Simulation summary

[r2SCAN+rVV10] Y5Bi3 (P63/mcm) (remark: the magnetic order is undecided): largest atomic moment = 0.27 μB, magnetisation = 0.06 T, size of the spin polarisation at Fermi level = 15 %, lead of parallel spins over the best other order = 2 meV per magnetic atom
[r²SCAN] Ti6Mn6Fe3Ga2Si (P-3m1, trigonal) (remark: the magnetic order is undecided): largest atomic moment = 2.57 μB, magnetisation = 0.28 T, size of the spin polarisation at Fermi level = 1 %
[r2SCAN+U+rVV10] Rb7Mn2I11 (Pc, monoclinic) (remark: the magnetic order is undecided): largest atomic moment = 4.66 μB, magnetisation = 0.00 T, lead of parallel spins over the best other order = 0.0 meV per magnetic atom
[HSE] Fe2O3 (P-6m2, hexagonal): largest atomic moment = 3.67 μB, magnetisation = 0.00 T, lead of parallel spins over the best other order = -353 meV per magnetic atom [expt.: Fe2O3 (α, corundum, R-3c): ordered moment = 5 μB (for Fe); Fe2O3 (γ): saturation magnetisation = 0.524 T (298 K)]
[r²SCAN] CaFeAs2 (P21/m): largest atomic moment = 2.86 μB, magnetisation = 0.00 T, lead of parallel spins over the best other order = -238 meV per magnetic atom
[r2SCAN+U] VF3 (R-3c, rhombohedral): largest atomic moment = 1.54 μB, magnetisation = 0.47 T, lead of parallel spins over the best other order = 4 meV per magnetic atom
[r²SCAN] Cu2Au4O3 (C2, monoclinic) (remark: the magnetic order is undecided): largest atomic moment = 0.92 μB, magnetisation = 0.00 T, size of the spin polarisation at Fermi level = 0.00 %, lead of parallel spins over the best other order = -28 meV per magnetic atom
[r2SCAN+rVV10] Mn2GeTaSe6 (C2/m, monoclinic) (remark: the magnetic order is undecided): largest atomic moment = 4.35 μB, magnetisation = 0.06 T, size of the spin polarisation at Fermi level = 10 %, lead of parallel spins over the best other order = -61 meV per magnetic atom
[r2SCAN+U] Cu3O4 (P21/c, monoclinic): largest atomic moment = 0.63 μB, magnetisation = 0.00 T, lead of parallel spins over the best other order = -17 meV per magnetic atom
[r²SCAN] BaMn2OSe2 (P4/mmm, tetragonal): largest atomic moment = 3.92 μB, magnetisation = 0.00 T, lead of parallel spins over the best other order = -170.4 meV per magnetic atom
[r2SCAN+rVV10] Mn3RuGaSb5 (P63mc): largest atomic moment = 4.17 μB, magnetisation = 0.60 T, size of the spin polarisation at Fermi level = 7 %, lead of parallel spins over the best other order = 5 meV per magnetic atom
[r2SCAN+U] ZrTiO3 (Ibca, orthorhombic): largest atomic moment = 1.28 μB, magnetisation = 0.00 T, lead of parallel spins over the best other order = -14 meV per magnetic atom
[HSE] SmMn2InSi2O10 (C2, monoclinic) (remark: 4f moments left out): largest atomic moment = 3.19 μB, magnetisation = 0.00 T, lead of parallel spins over the best other order = -14 meV per magnetic atom
[r2SCAN+U] Al2MoBO6 (Pnma, orthorhombic): largest atomic moment = 1.63 μB, magnetisation = 0.00 T, lead of parallel spins over the best other order = -12 meV per magnetic atom
[r2SCAN+rVV10] FeBSe3 (R-3) (remark: the magnetic order is undecided): largest atomic moment = 2.12 μB, magnetisation = 0.00 T
[r²SCAN] ScNb3Fe8 (P-3m1, trigonal): largest atomic moment = 2.65 μB, magnetisation = 1.16 T, size of the spin polarisation at Fermi level = 36 %, lead of parallel spins over the best other order = 19 meV per magnetic atom
[r²SCAN] BeCrO3 (Pmn21, orthorhombic) (remark: the magnetic order is undecided): largest atomic moment = 1.84 μB, magnetisation = 0.55 T, size of the spin polarisation at Fermi level = 100 %, lead of parallel spins over the best other order = 0.0 meV per magnetic atom
[r2SCAN+rVV10] Cu2ZnFe2Al2Te8 (Cmm2, orthorhombic): largest atomic moment = 3.40 μB, magnetisation = 0.00 T, lead of parallel spins over the best other order = -355.5 meV per magnetic atom
[r²SCAN] Ba2La2NiAs4 (P21/m, monoclinic) (remark: the magnetic order is undecided): largest atomic moment = 0.34 μB, magnetisation = 0.00 T, size of the spin polarisation at Fermi level = 0.00 %, lead of parallel spins over the best other order = -2 meV per magnetic atom
[r²SCAN] Nb5Co3 (Cmmm): largest atomic moment = 1.64 μB, magnetisation = 0.43 T, size of the spin polarisation at Fermi level = 46 %, lead of parallel spins over the best other order = 21.5 meV per magnetic atom
[r2SCAN+rVV10] CuPt3CrS5 (C2/m, monoclinic): largest atomic moment = 2.79 μB, magnetisation = 0.00 T, lead of parallel spins over the best other order = -2 meV per magnetic atom
[r2SCAN+rVV10] LuMgTiH7 (C2/m, monoclinic) (remark: the magnetic order is undecided): largest atomic moment = 0.33 μB, magnetisation = 0.05 T, size of the spin polarisation at Fermi level = 15 %, lead of parallel spins over the best other order = 0.0 meV per magnetic atom
[r²SCAN] Ti4RuGe (P21/m): largest atomic moment = 0.74 μB, magnetisation = 0.00 T, size of the spin polarisation at Fermi level = 0.00 %, lead of parallel spins over the best other order = -12 meV per magnetic atom
[r²SCAN] Mg3Co4Ge3 (I4/mmm, tetragonal) (remark: the magnetic order is undecided): largest atomic moment = 0.38 μB, magnetisation = 0.00 T, size of the spin polarisation at Fermi level = 0.00 %, lead of parallel spins over the best other order = -1 meV per magnetic atom